hydroxylated α-cristobalite SiO2(101) (single silanols, 4.9 OH/nm²), C atom (in a molecule with no bond to the surface; bonded to 3 H and O; one of 2 alike) of intact adsorbed SiMe2(OMe)2, adsorbate coverage of 0.61 per nm² / r²SCAN+rVV10 / C-H bond distance: 1.09 angstrom / C-O bond distance: 1.43 angstrom / height relative to the topmost heavy atom of the surface before adsorption: 1.1 angstrom